compound; space group; case; method; result; measured
Nb₃Se₆Ta; Pm; (001)-plane biaxial strain: -1%; PBEsol; "lattice parameter a 6.442 Å; lattice constant b 3.339 Å; c 9.195 Å; ρ_calc 8.055 g/cm3; mean distance to the closest neighbouring atom 2.560 Å; shortest Nb–X distance (X in the first shell) 2.505 Å"; -
Ag₂GeLi₄Zn; R3m; uniaxially strained by -0.75% along [0001]; PBEsol; "lattice parameter a 4.380 Å; c 21.25 Å; ρ_calc 5.382 g/cm3; mean distance to the closest neighbouring atom 2.627 Å; shortest Ge–X distance (X in the first shell) 2.636 Å; maximum distance from Ge to its first-shell neighbors 2.678 Å"; -
AlLa₂O₆Sc; P4/mmm; under 3 GPa pressure; PBEsol; "lattice parameter a 3.908 Å; c 7.686 Å; ρ_calc 6.306 g/cm3; mean distance to the closest neighbouring atom 2.058 Å; shortest Al–X distance (X in the first shell) 1.805 Å; maximum distance from Al to its first-shell neighbors 1.954 Å"; -
Bi₂Sc₃Ta₃; Amm2; under 2 GPa pressure; PBE; "lattice parameter a 5.011 Å; lattice constant b 6.188 Å; c 10.79 Å; ρ_calc 10.88 g/cm3; mean distance to the closest neighbouring atom 2.940 Å"; -
CdSSe₂Zn₂; P3m1; -; r2SCAN; "lattice parameter a 4.051 Å; c 9.955 Å; ρ_calc 5.083 g/cm3; mean distance to the closest neighbouring atom 2.423 Å"; -
bismuth monotelluride; P3̄m1; -; PBE+D3(BJ); "lattice parameter a 4.418 Å; c 23.78 Å; ρ_calc 8.343 g/cm3; mean distance to the closest neighbouring atom 3.098 Å; shortest Te–X distance (X in the first shell) 3.070 Å; maximum distance from Te to its first-shell neighbors 3.245 Å"; a = 6.47 Å (298 K), density 8.16 g/cm³ (tsumoite, natural mineral, directly measured)
Ca₆N₂PSb; P4/mmm; -; PBEsol; "lattice parameter a 4.741 Å; c 9.480 Å; ρ_calc 3.283 g/cm3; mean distance to the closest neighbouring atom 2.555 Å"; -
Ga₄InP₅; Imm2; uniaxially strained by +3% along [100]; PBE; "lattice parameter a 4.069 Å; lattice constant b 19.78 Å; c 5.523 Å; ρ_calc 4.098 g/cm3; mean distance to the closest neighbouring atom 2.402 Å; shortest P–X distance (X in the first shell) 2.382 Å"; -